DFT results

Q: What does r²SCAN+rVV10 give for P6/mmm AlB2(0001) on F-43m InSb(110)?
A: The shortest interatomic distance across the interface is 2.31 Å and the interface dipole potential step ΔV is 1.81 eV.

Q: What does r²SCAN+rVV10 give for a bcc Cs(110)/tetragonal Bi2O2Se(103) junction (remark: this method failed a lab check: work of separation)?
A: The work per unit area to separate the interface into two free surfaces is 0.74 J/m^2.

Task: estimate the r²SCAN+rVV10 result for a trigonal Nd2O2S(01-11)/trigonal BaMg2P2(0001) junction.
Answer: work per unit area to separate the interface into two free surfaces 0.94 J/m^2, shortest interatomic distance across the interface 1.92 Å and interface dipole potential step ΔV -0.35 eV

Q: What does r2SCAN give for substitutional Al on the Ge site at the NiGe(010)/Ge(001) interface (1.55 x 10^14 cm^-2) (remark: a lone dopant may differ; an idealized interface; this method failed its lab check)?
A: The ΔE_seg (bulk Ge → interface) is -1.04 eV, the interfacial segregation energy relative to bulk NiGe is -0.17 eV and the energy to move the dopant from the germanium interior to the NiGe interior is -0.87 eV.